First-principles data

Crystal & Symmetry & Method & Result \\
\hline
SnGeS$_4$ & P2$_1$ & HSE06 & mean distance from Sn to its 4 nearest neighbours 2.423 Å; mean distance from Ge to its 4 nearest neighbours 2.218 Å \\
Sn$_3$GeRuP$_4$ & P1 & HSE06 & mean distance from Sn to its 4 nearest neighbours 2.557 Å \\
Ge$_2$Sn$_5$Si & Cmm2 & r2SCAN & mean distance from Sn to its 4 nearest neighbours 2.748 Å \\
Ge4Sn & C2/m & r2SCAN & mean distance from Sn to its 4 nearest neighbours 2.629 Å \\
Sn$_3$Pt$_4$SiS$_4$ & P1 & r2SCAN & mean distance from Sn to its 4 nearest neighbours 2.583 Å \\
Sn3SiGe4 & Pm & r2SCAN & mean distance from Sn to its 4 nearest neighbours 2.700 Å; mean distance from Si to its 4 nearest neighbours 2.560 Å \\
Pb$_3$SnGe$_2$Si$_2$ & C2 & r2SCAN & mean distance from Sn to its 4 nearest neighbours 2.737 Å; mean distance from Pb to its 4 nearest neighbours 2.829 Å \\